Computed values

crystal, symmetry, theory, rigidity modulus [GPa], Young modulus [GPa]
FeSbO₄, No. 109, r2SCAN+U, 103, 265
MnFe₂O₄, No. 148, r2SCAN+U, 22, 62
YPt₅Al₂, No. 139, r²SCAN, 74, 196
Mo₁₂Fe₁₂C₅, No. 216, r²SCAN, 106, 274